Computed values

Ge atom inserted into amorphous Zr41Si11N48, relaxed from the largest voids, mean over sites; PBEsol on r2SCAN geometries (remark: the same calculation in r2SCAN missed its lab check; a learned potential made the glass; an estimate, as the glass settled further at some sites; single hops understate the barrier to diffusion); saddle-point energy of the lowest-barrier hop relative to bulk Ge 1.12 eV